First-principles data

BEEF-vdW gives cubic VPt3 in Pm-3m, #221 a calculated band gap E_g of 0.00 eV.
HSE06 gives cubic Mg2NiPd in Fm-3m, #225 a calculated band gap E_g of 0.00 eV.